{"compound": "Ca3Ge3Mo2O12", "space_group": "No. 230", "system": "T = 600 K", "method": "r²SCAN+U", "median mean free path (MFP) of heat-conducting phonons [nm]": 18, "median speed of heat-carrying phonons [km/s]": 3.4, "median phonon lifetime (heat-carrying modes) [ps]": 4.8}
{"compound": "CsErP2O7", "space_group": "No. 14", "system": "T = 300 K", "method": "r2SCAN", "median mean free path (MFP) of heat-conducting phonons [nm]": 7.3}
{"compound": "CdThMo3O12", "space_group": "No. 176", "system": "T = 300 K", "method": "r2SCAN", "median mean free path (MFP) of heat-conducting phonons [nm]": 13, "median phonon lifetime (heat-carrying modes) [ps]": 6.1}
{"compound": "beta-magnesium molybdate", "space_group": "No. 12", "system": "T = 300 K", "method": "r2SCAN", "median mean free path (MFP) of heat-conducting phonons [nm]": 9.5, "median phonon lifetime (heat-carrying modes) [ps]": 3.0}
{"compound": "beta-strontium cyanamide", "system": "T = 300 K", "method": "r2SCAN", "median mean free path (MFP) of heat-conducting phonons [nm]": 37, "median phonon lifetime (heat-carrying modes) [ps]": 12}
{"compound": "yttrium carbodiimide (Y2(CN2)3)", "space_group": "No. 167", "system": "T = 300 K", "method": "r2SCAN", "median mean free path (MFP) of heat-conducting phonons [nm]": 37, "median phonon lifetime (heat-carrying modes) [ps]": 12}
{"compound": "kieserite (MgSO4·H2O)", "system": "T = 300 K", "method": "r2SCAN", "median mean free path (MFP) of heat-conducting phonons [nm]": 16, "median phonon lifetime (heat-carrying modes) [ps]": 5.3}
{"compound": "zinc disulfate (ZnS2O7)", "space_group": "No. 2", "system": "T = 300 K", "method": "r2SCAN", "median mean free path (MFP) of heat-conducting phonons [nm]": 11, "median phonon lifetime (heat-carrying modes) [ps]": 4.3}
{"compound": "LaMn3Ga4O12", "space_group": "Im-3", "system": "at 600 K", "method": "r²SCAN+U", "median mean free path (MFP) of heat-conducting phonons [nm]": 40, "median phonon lifetime (heat-carrying modes) [ps]": 10}
{"compound": "vanadium(IV) sulfate (V(SO4)2)", "space_group": "No. 12", "system": "T = 300 K", "method": "r²SCAN+U+rVV10", "median mean free path (MFP) of heat-conducting phonons [nm]": 8.5, "median phonon lifetime (heat-carrying modes) [ps]": 2.4}
{"compound": "NaBaBO3", "space_group": "No. 12", "system": "T = 300 K", "method": "r2SCAN", "median mean free path (MFP) of heat-conducting phonons [nm]": 8.6}
{"compound": "ZnNiP4O12", "space_group": "No. 15", "system": "T = 300 K", "method": "r²SCAN+U", "median mean free path (MFP) of heat-conducting phonons [nm]": 18, "median phonon lifetime (heat-carrying modes) [ps]": 6.1}
{"compound": "tetragonal yttrium dicarbide", "space_group": "No. 139", "system": "T = 600 K", "method": "r2SCAN", "median mean free path (MFP) of heat-conducting phonons [nm]": 33, "median phonon lifetime (heat-carrying modes) [ps]": 6.7}
{"compound": "iridium triarsenide (IrAs3)", "space_group": "No. 204", "system": "T = 600 K", "method": "r2SCAN", "median mean free path (MFP) of heat-conducting phonons [nm]": 89, "median speed of heat-carrying phonons [km/s]": 3.0, "median phonon lifetime (heat-carrying modes) [ps]": 27}
{"compound": "LaCu7O12", "space_group": "Im-3", "system": "at 600 K", "method": "r2SCAN", "median mean free path (MFP) of heat-conducting phonons [nm]": 47, "median speed of heat-carrying phonons [km/s]": 3.6, "median phonon lifetime (heat-carrying modes) [ps]": 9.2}
{"compound": "CaSn5Te6", "space_group": "No. 12", "system": "T = 300 K", "method": "r²SCAN+rVV10", "median mean free path (MFP) of heat-conducting phonons [nm]": 2.5, "median speed of heat-carrying phonons [km/s]": 1.4, "median phonon lifetime (heat-carrying modes) [ps]": 1.6}